Computed values

Within G₀W₀@HSE06 with spin-orbit coupling, Ca4Bi2O (I4/mmm) is found to have an E_inv (G0W0, negative for inverted bands) of 1.87 eV and a G0W0 class margin of 1.87 eV. Within G₀W₀@HSE06 with spin-orbit coupling, Ba2Bi2OSr2 (I4/mmm) is found to have an E_inv (G0W0, negative for inverted bands) of 0.85 eV and a G0W0 class margin of 0.85 eV. Within G₀W₀@HSE06 with spin-orbit coupling, anti-Ruddlesden-Popper Ca4OSb2 (I4/mmm) is found to have an E_inv (G0W0, negative for inverted bands) of 2.33 eV and a G0W0 class margin of 2.33 eV. Within G₀W₀@HSE06 with spin-orbit coupling, Bi4O7 (P-1) is found to have an E_inv (G0W0, negative for inverted bands) of 3.03 eV and a G0W0 class margin of 3.03 eV.